{"formula": "corundum-type In2O3", "sg": "R-3c", "case": "(0001) surface, 9.7 Å film", "xc": "GGA-PBEsol", "surface energy [J/m2]": 1.21}